Measurements on AlSb (phase not stated) find an ionisation energy of 5.22 eV (photothreshold). At the HISS+SOC level, the aluminium antimonide(100) surface [P4₂/mnm, tetragonal] (15.0 Å film) shows an E_vac − E_VBM of 5.55 eV.

At the r²SCAN level, the (11-20) surface of KCaSbI6 [P312] (3.9 Å film) shows an E_vac − E_VBM of 6.34 eV.

According to HSE12s, the Sb2 Zn1(100) surface [P4₃2₁2, tetragonal] (8.9 Å film) has an E_vac − E_VBM of 5.26 eV.

At the MS0 level, the (110) face of cesium hexachloroselenate(IV) [Fm-3m, cubic] (3.6 Å film) shows an E_vac − E_VBM of 6.73 eV.

At the PBEsol level, the As2 Ga1 In4 P3(100) surface [Imm2, orthorhombic] (8.3 Å film) shows an E_vac − E_VBM of 5.13 eV.

At the PBEsol level, the Br2 Cl4 Cs2 Te1(100) surface [I4/mmm, tetragonal] (11.3 Å film) shows an E_vac − E_VBM of 6.33 eV.

At the rVV10 level, a sheet of Hf3Ti2S4Se6 [Cm] (1 layer) shows an E_vac − E_VBM of 5.64 eV.

According to LDA, the dicalcium nitride hydride(11-20) surface [R-3m, rhombohedral] (14.1 Å film) has an E_vac − E_VBM of 3.23 eV.

According to HSE12s, the Co1 Cu1 P2 Sr2(11-20) surface [P-6m2, hexagonal] (3.9 Å film) has an E_vac − E_VBM of 3.82 eV.

According to HISS, the Au1 Cd1 K1 S2(010) surface [P2/c, monoclinic] (21.4 Å film) has an E_vac − E_VBM of 5.74 eV.

According to HSE06, the Cd3 Se1 Te4 Zn2(100) surface [Imm2, orthorhombic] (8.8 Å film) has an E_vac − E_VBM of 5.75 eV.

According to r2SCAN+D3(BJ), a sheet of BiSb3Se4Te2 [Cm] (3 layers) (remark: doubtful) has an E_vac − E_VBM of 5.41 eV.

According to HISS, the H4 K2 Pt1(100) surface [P4₂/mnm, tetragonal] (8.3 Å film) has an E_vac − E_VBM of 5.84 eV.

At the HSE06 level, the (010) surface of Zr2N2O [C2/m] (8.5 Å film) shows an E_vac − E_VBM of 5.16 eV.

According to HISS, the Ga1 In1 Te2(101) surface [I4/mcm, tetragonal] (10.4 Å film) has an E_vac − E_VBM of 4.53 eV.

According to PBEsol, the (11-20) surface of HgZnO2 [R-3m] (8.0 Å film) has an E_vac − E_VBM of 5.47 eV.

At the r²SCAN level, a (110)-cut slab of Mg1 Te2 Zn1 (about 11 Å thick, with S for the outermost Te) shows an E_vac − E_VBM of 5.58 eV.

According to LAK, the (001) surface of Pb2HgS3 [C2/m] (12.0 Å film) has an E_vac − E_VBM of 4.65 eV.

At the HSE06 level, the Cs2 Hg1 K2 Sb2(11-20) surface [R-3m, rhombohedral] (15.2 Å film) shows an E_vac − E_VBM of 3.09 eV.

At the HSE06 level, the (11-20) surface of Mg2HgZn2Se5 [R3m] (8.3 Å film) shows an E_vac − E_VBM of 6.32 eV.

At the PBEsol level, the Pb2 S1 Sn1 Te2(11-20) surface [P3m1, trigonal] (4.4 Å film) shows an E_vac − E_VBM of 4.76 eV.

According to PBEsol+D3(BJ), the K1 O1 Tl1(010) surface [C2/m, monoclinic] (7.2 Å film) has an E_vac − E_VBM of 3.39 eV.

According to r²SCAN, the (010) surface of Pb5S2SeTe2 [Imm2] (6.2 Å film) has an E_vac − E_VBM of 4.57 eV.

According to SCAN+rVV10, the Al1 As1 In1 Sb1(110) surface [Pmn2₁, orthorhombic] (3.7 Å film) has an E_vac − E_VBM of 5.40 eV.

At the PBEsol level, the (010) surface of LiNd2O3H [Immm] (3.6 Å film) shows an E_vac − E_VBM of 2.79 eV.

At the HLE16 level, the Ag1 Ga1 O1 S1(001) surface [P2₁/c, monoclinic] (11.6 Å film) shows an E_vac − E_VBM of 7.66 eV.

At the TASK level, the beta-silyl rubidium(110) surface (14.0 Å film) shows an E_vac − E_VBM of 4.16 eV.

According to r2SCAN+D3(BJ), an ultrathin sheet of platinum(IV) selenide [R-3m, rhombohedral] (3 layers) has an E_vac − E_VBM of 5.41 eV.

At the AM05 level, the (100) surface of PbSn4S5 [I4] (13.7 Å film) shows an E_vac − E_VBM of 4.23 eV.

At the HSE06 level, a neutral F vacancy (V_F) (site 5 of 6) in a sheet of Ca1 F12 Sb2 (30-atom cell) (remark: doubtful) shows an E_vac − E_VBM of 8.71 eV.

According to LDA, the Al2 As3 Ga3 N3 Sb1(10-10) surface [P31m, trigonal] (15.4 Å film) has an E_vac − E_VBM of 4.65 eV.

According to r²SCAN, the As2 Ca1(010) surface [Pnma, orthorhombic] (7.6 Å film) has an E_vac − E_VBM of 4.07 eV.